Simulation summary

We ran DFT (LDA) on the (100) facet of GaAlP2 (space group Pmn21) (3.8 Å film) and found that its surface energy is 0.82 J/m². We ran DFT (PBE) on the (11-20) surface of Rb6PAs (space group P-6m2) (6.1 Å film) (remark: doubtful: the cells may differ in a second way, such as a distortion that only some of them made, so their differences needn't come from the stated change) and found that its surface energy is 0.10 J/m². When the (10-10) facet of cinnabar HgTe (13.0 Å film) is calculated with DFT (PBEsol), the surface energy is 0.33 J/m². We ran SevenNet-l3i5 (machine-learned potential) on the (101) facet of Bi2O2Se (space group I4/mmm) (11.1 Å film) and found that its surface energy is 0.39 J/m². When the (0001) facet of corundum-type In2O3 (7.2 Å film) is calculated with DFT (PBEsol), the surface energy is 1.14 J/m². We ran DFT (r2SCAN) on the (11-20) facet of GaBN2 (space group P3m1) (5.7 Å film) and found that its surface energy is 0.18 J/m². When the (001) facet of B31 RhGe (9.7 Å film) is calculated with PET-OMat-S (machine-learned potential), the surface energy is 1.38 J/m². We ran revPBE on the (10-10) surface of wurtzite GaP (space group P63mc) (10.1 Å film) (remark: doubtful: it includes the strain energy of another functional's geometry) and found that its surface energy is 0.59 J/m². In experiments on GaP (F-43m), the surface energy is 2 J/m² (single crystal, (111) face, indentation bend fracture).